DFT results

Calculations on an unsupported (001) nanosheet comprising 6 cationic layers of antipolar Pbca-ZrO2 (Miller indices on a 10.1 × 5.3 × 5.1 Å lattice, bare, 1 Al dopant(s) on Zr sites + 1 H interstitial(s) per 53 Å², dopants in the first cation plane) with r2SCAN on r2SCAN+rVV10 geometries (remark: not checked against measurements) yield a dissolution energy of aluminium from α-alumina and H2O, with monoclinic ZrO2 as by-product of -0.779 eV per Al and a change in vacuum-level offset upon doping (face nearer the dopants minus far face) of 0.01 eV.